{"formula": "ZrSiO4", "sg": "I41/amd", "case": "P on Si's site next to a vacancy of Zr, charge 0, spin 1/2, about C1 symmetry, nucleus: Zr with 8 O at 2.12 to 2.28 Å, 4.22 Å from the atom with the most spin", "xc": "r²SCAN on HSE06 geometries", "remark": "this charge is never the stable one; the isotropic part lacks core polarization; in a test radical the isotropic part was over 25% off the all-electron value", "axial ⁹¹Zr hyperfine coupling b (A∥ = a + 2b) [MHz]": -0.18}
{"formula": "ordered Hf0.5Zr0.5O2", "sg": "Pc", "case": "Y_{Zr}–H_{i} complex, polar orthorhombic phase, Hf and Zr in alternate (001) planes, charge -1, spin 1/2, about C1 symmetry, nucleus: Zr with 7 O at 2.11 to 2.28 Å and 1 H at 2.50 Å, with the most spin", "xc": "DD-PBE0 on HSE06 geometries", "remark": "hardly checked against measurements for such a metal; this charge is never the stable one; the orbital term is left out, and may be large; the isotropic part lacks core polarization", "axial ⁹¹Zr hyperfine coupling b (A∥ = a + 2b) [MHz]": -18.2}
{"formula": "monoclinic ZrO2", "sg": "P21/c", "case": "S on O's site, charge +1, spin 1/2, on the O site with 3 Zr at a mean 2.09 Å, about C1 symmetry, nucleus: Zr with 6 O at 2.06 to 2.27 Å and 1 S at 2.45 Å, 2.45 Å from the atom with the most spin", "xc": "DD-PBE0 on HSE06 geometries", "remark": "this charge is never the stable one; the isotropic part lacks core polarization", "axial ⁹¹Zr hyperfine coupling b (A∥ = a + 2b) [MHz]": -3.18}
{"formula": "AlN", "case": "Zr_{Al}–Zr_{Al} complex, charge +1, spin 1/2, about Cs symmetry, nucleus: Zr with 4 N at 2.04 to 2.09 Å, part of the defect and with the most spin, mean of 2 alike", "xc": "DD-PBE0 on HSE06 geometries", "remark": "hardly checked against measurements for such a metal; the orbital term is left out, and may be large; the isotropic part lacks core polarization", "axial ⁹¹Zr hyperfine coupling b (A∥ = a + 2b) [MHz]": -25.6}
{"formula": "monoclinic HfO2", "sg": "P21/c", "case": "C_{O}–Zr_{Hf} complex, charge -1, spin 1/2, on the O site with 4 Hf at a mean 2.20 Å, about C1 symmetry, nucleus: Zr with 6 O at 2.06 to 2.30 Å and 1 C at 2.18 Å, part of the defect, 2.18 Å from the atom with the most spin", "xc": "r²SCAN on HSE06 geometries", "remark": "this charge is never the stable one; the isotropic part lacks core polarization; in a test radical the isotropic part was over 25% off the all-electron value", "axial ⁹¹Zr hyperfine coupling b (A∥ = a + 2b) [MHz]": -8.65}